- aqueous conversion of [Cu(NH3)5(H2O)]³⁺ (octahedral, triplet) to [Cu(NH3)5]³⁺ (square pyramidal, singlet), stoichiometry completed with H₂O(l): LC-ωPBE-D3(BJ)/SMD//B3LYP-D4 with no outer waters (remark: not checked against measurements) standard Gibbs energy change at 25 °C 2.5 kJ/mol
- thermal ALD of MoSi₂ on Mo/Si-terminated tetragonal MoSi₂(110) from Mo(C₆H₆)₂, then SiH₃Cl, doses: 10 Pa for 2 s then 100 Pa for 10 s, with 5 s purges: a mean-field microkinetic model on optB88-vdW//rev-vdW-DF2 (worse than guessing on published processes) (remark: this model missed its lab check; the model has no sink for the precursor's carbon, so any that stays limits growth; no growth of MoSi2; that may be false, as this functional puts deposition too far uphill) net Mo growth per cycle (100 °C) 0.00 atoms/nm², net Si growth per cycle (100 °C) 0.00 atoms/nm²
- zinc-blende GaP [F-43m], Hf on Ga's site, charge -1, spin 1, about C3v symmetry, nucleus: P with 4 Ga at 2.35 to 2.36 Å, 5.98 Å from the atom with the most spin, mean of 6 alike: PBEsol on HSE06 geometries (remark: the isotropic part lacks core polarization; in a test radical the isotropic part was over 25% off the all-electron value) isotropic ³¹P hyperfine coupling a 14.0 MHz, axial ³¹P hyperfine coupling b (A∥ = a + 2b) 0.79 MHz
- F-covered AlN(0001) (3 F per 4 topmost Al), C atom (bonded to 3 H, and to Al of the surface) of intact adsorbed InMe3, adsorption density 1.00 nm⁻²: r²SCAN ΔSCF on r²SCAN+rVV10 geometries (remark: not checked against measurements; the slab has an unscreened polarization field; partly dissociated, with a bond stretched by over 18%; at best metastable, as a reacted form is lower; a bond of the surface opens) core-level C 1s binding-energy shift (relative to C bonded to 3 H and In in gaseous InMe3) 0.04 eV, initial-state part of the C 1s shift (relative to C bonded to 3 H and In in gaseous InMe3) 1.14 eV, final-state (screening) part of the C 1s shift (relative to C bonded to 3 H and In in gaseous InMe3) -1.10 eV